First-principles data

When the gas-phase dissociative ionization e⁻ + CoCp(C2Me2)(CO) → CoCp(CO) + MeC≡CMe⁺ + 2 e⁻ (C2Me2: 2-butyne) is calculated with PBE0-D3(BJ)//ωB97X-D3(BJ) (remark: not checked against measurements; the double hybrid and the other functionals disagree), the thermodynamic threshold (T = 0 K) is 9.91 eV.
When gas-phase electron-impact dissociative ionization of BCl₂(hmds) to BCl₂⁺ + hmds, with 2 electrons outgoing (hmds: bis(trimethylsilyl)amido) is calculated with r²SCAN-D4//ωB97X-D3(BJ) (remark: not checked against measurements), the thermodynamic threshold (T = 0 K) is 12.69 eV.
When the gas-phase dissociative electron attachment e⁻ + BPhCl2 → BPhCl + Cl⁻ is calculated with r²SCAN-D4//ωB97X-D3(BJ) (remark: not checked against measurements), the thermodynamic threshold (T = 0 K) is 1.53 eV.
When the gas-phase dissociative electron attachment e⁻ + SbH2(OSiMe3) → SbH2 + OSiMe3⁻ is calculated with ωB97M-V//ωB97X-D3(BJ) (remark: not checked against measurements), the thermodynamic threshold (T = 0 K) is 0.48 eV.
When the gas-phase ion-pair formation e⁻ + BMe2(OPh) → BMe2⁺ + OPh⁻ + e⁻ is calculated with B2GP-PLYP-D3(BJ)//ωB97X-D3(BJ) (remark: not checked against measurements), the thermodynamic threshold (T = 0 K) is 8.80 eV.
When dissociative electron capture by gaseous Cr(CO)₅(NH₃) to form the Cr(CO)₄(NH₃)⁻ anion and neutral CO is calculated with B2GP-PLYP-D3(BJ)//ωB97X-D3(BJ) (remark: not checked against measurements), the thermodynamic threshold (T = 0 K) is 0.48 eV.
We ran CCSD(T)//ωB97X-D3(BJ) on the gas-phase ion-pair formation e⁻ + AlMe2(CH2SiMe3) → AlMe(CH2SiMe3)⁺ (rearranged) + CH3⁻ + e⁻ (remark: not checked against measurements) and found that its thermodynamic threshold (T = 0 K) is 9.22 eV.
We ran ωB97M-V//ωB97X-D3(BJ) on the gas-phase ion-pair formation e⁻ + PH(NEt2)2 → P(NEt2)2⁺ + H⁻ + e⁻ (remark: not checked against measurements) and found that its thermodynamic threshold (T = 0 K) is 7.65 eV.
We ran r²SCAN-D4//ωB97X-D3(BJ) on the gas-phase ion-pair formation e⁻ + SiMe3(NMe2) → SiMe3⁻ + NMe2⁺ (rearranged) + e⁻ (remark: not checked against measurements) and found that its thermodynamic threshold (T = 0 K) is 9.00 eV.
We ran B2GP-PLYP-D3(BJ)//ωB97X-D3(BJ) on the gas-phase dissociative ionization e⁻ + BH(iPr)2 → B(iPr)2⁺ + H + 2 e⁻ (remark: not checked against measurements) and found that its thermodynamic threshold (T = 0 K) is 10.00 eV.
We ran PBE0-D3(BJ)//ωB97X-D3(BJ) on dissociative electron capture by gaseous ScCl₂(NiPr₂) to form the ScCl₂⁻ anion and neutral NiPr₂ (remark: not checked against measurements) and found that its thermodynamic threshold (T = 0 K) is 2.51 eV.
We ran PBE0-D3(BJ)//ωB97X-D3(BJ) on the gas-phase dissociative ionization e⁻ + IrCp(vtms) → Ir(vtms) + Cp⁺ + 2 e⁻ (vtms: vinyltrimethylsilane) (remark: not checked against measurements) and found that its thermodynamic threshold (T = 0 K) is 12.52 eV.
We ran ωB97M-V//ωB97X-D3(BJ) on the gas-phase dissociative electron attachment e⁻ + SnCl3(hfac) → SnCl2(hfac)⁻ + Cl (hfac: hexafluoroacetylacetonato) (remark: not checked against measurements) and found that its thermodynamic threshold (T = 0 K) is -0.86 eV.
When the electron-attachment-induced fragmentation of vapor-phase HfF₄(CO) into HfF₃(CO)⁻ and neutral F is calculated with CCSD(T)//ωB97X-D3(BJ) (remark: not checked against measurements), the thermodynamic threshold (T = 0 K) is 5.28 eV.
We ran ωB97M-V//ωB97X-D3(BJ) on the gas-phase channel e⁻ + WOCl₄·C5H5N → WOCl₄⁺ + C5H5N + 2 e⁻ (py: pyridine) (remark: not checked against measurements) and found that its thermodynamic threshold (T = 0 K) is 11.44 eV.
We ran CCSD(T)//ωB97X-D3(BJ) on the gas-phase ion-pair formation e⁻ + AlMe2(acac) → AlMe(acac)⁺ + CH3⁻ + e⁻ (acac: acetylacetonato) (remark: not checked against measurements) and found that its thermodynamic threshold (T = 0 K) is 8.62 eV.
When the gas-phase dissociative electron attachment e⁻ + MgH(NiPr2) → MgH + NiPr2⁻ is calculated with PBE0-D3(BJ)//ωB97X-D3(BJ) (remark: not checked against measurements), the thermodynamic threshold (T = 0 K) is 2.27 eV.
When the gas-phase electron-impact dissociative ionization SeCl(NiPr₂) + e⁻ → Cl⁺ + Se(NiPr₂) + 2e⁻ is calculated with r²SCAN-D4//ωB97X-D3(BJ) (remark: not checked against measurements), the thermodynamic threshold (T = 0 K) is 15.56 eV.
We ran CCSD(T)//ωB97X-D3(BJ) on the LaCl₂⁻ + t-Bu channel of dissociative electron attachment to gas-phase La(tBu)Cl₂ (remark: not checked against measurements) and found that its thermodynamic threshold (T = 0 K) is 1.14 eV.
We ran r²SCAN-D4//ωB97X-D3(BJ) on the gas-phase dissociative ionization e⁻ + Cr(C2H4)(CO)5 → Cr(C2H4)(CO)4⁺ + CO + 2 e⁻ (remark: not checked against measurements; the double hybrid and the other functionals disagree; a ground state's spin is unsure) and found that its thermodynamic threshold (T = 0 K) is 9.66 eV.
When the gas-phase ion-pair formation e⁻ + P(NEt2)2(OH) → P(NEt2)2⁺ + OH⁻ + e⁻ is calculated with PBE0-D3(BJ)//ωB97X-D3(BJ) (remark: not checked against measurements), the thermodynamic threshold (T = 0 K) is 7.70 eV.
When the gas-phase ion-pair formation e⁻ + ZrCl4(NH3) → ZrCl4⁻ + NH3⁺ + e⁻ is calculated with CCSD(T)//ωB97X-D3(BJ) (remark: not checked against measurements), the thermodynamic threshold (T = 0 K) is 9.51 eV.
We ran CCSD(T)//ωB97X-D3(BJ) on the gas-phase dissociative electron attachment e⁻ + MnMe(CO)3 → Mn(CO)3 + CH3⁻ (remark: not checked against measurements; some of this molecule's thresholds have a large triples correction; a ground state's spin is unsure; spin-contaminated) and found that its thermodynamic threshold (T = 0 K) is 2.48 eV.
We ran ωB97M-V//ωB97X-D3(BJ) on the gas-phase dissociative ionization e⁻ + S(NHMe)(NEtMe) → S(NHMe)⁺ + NEtMe + 2 e⁻ (remark: not checked against measurements) and found that its thermodynamic threshold (T = 0 K) is 10.21 eV.
We ran B2GP-PLYP-D3(BJ)//ωB97X-D3(BJ) on the gas-phase ion-pair formation e⁻ + Ga(NMe2)3 → Ga(NMe2)2⁻ + NMe2⁺ (rearranged) + e⁻ (remark: not checked against measurements) and found that its thermodynamic threshold (T = 0 K) is 7.37 eV.
We ran CCSD(T)//ωB97X-D3(BJ) on the gas-phase dissociative ionization e⁻ + CuCp(OH2) → Cu(OH2) + Cp⁺ + 2 e⁻ (remark: not checked against measurements) and found that its thermodynamic threshold (T = 0 K) is 11.78 eV.
We ran CCSD(T)//ωB97X-D3(BJ) on the gas-phase dissociative electron attachment e⁻ + TiCl4(OH2) → TiCl4⁻ + H2O (remark: not checked against measurements; some of this molecule's thresholds have a large triples correction) and found that its thermodynamic threshold (T = 0 K) is -2.42 eV.
When the gas-phase dissociative electron attachment e⁻ + Ni(allyl)(hfac) → Ni(allyl) + hfac⁻ (hfac: hexafluoroacetylacetonato) is calculated with ωB97M-V//ωB97X-D3(BJ) (remark: not checked against measurements), the thermodynamic threshold (T = 0 K) is 0.83 eV.
We ran ωB97M-V//ωB97X-D3(BJ) on the gas-phase EI fragmentation pathway Fe(OAc)₃ + e⁻ → [Fe(OAc)₂]⁺ + OAc + 2e⁻ (remark: not checked against measurements) and found that its thermodynamic threshold (T = 0 K) is 11.13 eV.
When the gas-phase dissociative ionization e⁻ + SbMe2Ph → SbMePh + CH3⁺ + 2 e⁻ is calculated with ωB97M-V//ωB97X-D3(BJ) (remark: not checked against measurements), the thermodynamic threshold (T = 0 K) is 12.21 eV.
When the gas-phase dissociative electron attachment e⁻ + Ga(OH)(Me-amd)2 → Ga(OH)(Me-amd)⁻ + Me-amd (Me-amd: N,N'-dimethylacetamidinato) is calculated with r²SCAN-D4//ωB97X-D3(BJ) (remark: not checked against measurements), the thermodynamic threshold (T = 0 K) is 2.26 eV.
When the gas-phase dissociative ionization e⁻ + Cu(nacnac)(NCMe) → Cu(nacnac) + MeCN⁺ + 2 e⁻ (NCMe: acetonitrile, nacnac: N,N'-dimethyl-2,4-pentanediiminato) is calculated with B2GP-PLYP-D3(BJ)//ωB97X-D3(BJ) (remark: not checked against measurements), the thermodynamic threshold (T = 0 K) is 13.11 eV.